DFT results

## NaLi2CuTiSe4 (P-42m)
PBE results
static ε<sub>r</sub>: 6.9

## Ga<sub>2</sub>PAs (Cm)
PBEsol results
remark: doubtful
static ε<sub>r</sub>: 14.0

## ilmenite-type NbLiO<sub>3</sub> (R-3)
PBE results
static ε<sub>r</sub>: 25.0
expt.: NbLiO3 (R3c): static permittivity 28 (single crystal, along polar axis)

## B6PN5 (P31m)
PBEsol results
static ε<sub>r</sub>: 7.7

## Al4AsP3 (P-43m)
PBEsol results
remark: doubtful
static ε<sub>r</sub>: 10.8

## B<sub>6</sub>P<sub>5</sub>N (P31m)
PBE results
remark: doubtful
static ε<sub>r</sub>: 9.3

## chalcopyrite ZnGeP2 (I-42d)
r2SCAN+D3(BJ) results
static ε<sub>r</sub>: 12.0
expt.: static permittivity 11.48 (chalcopyrite)

## TiNiSi (F-43m)
PBE results
remark: doubtful
static ε<sub>r</sub>: 28.1

## LiNbO3-type ZnTiO3 (R3c)
PBEsol results
static ε<sub>r</sub>: 36.9
expt.: ZnTiO3 (ilmenite, R-3): static permittivity 19 (ceramic, microwave, 10 GHz)

## TaRhO<sub>4</sub> (I4<sub>1</sub>md)
PBEsol results
remark: doubtful
static ε<sub>r</sub>: 23.6

## SnTiGeSiO<sub>8</sub> (P1)
PBEsol results
static ε<sub>r</sub>: 5.5

## AlIn3O6 (R3)
LDA results
static ε<sub>r</sub>: 12.3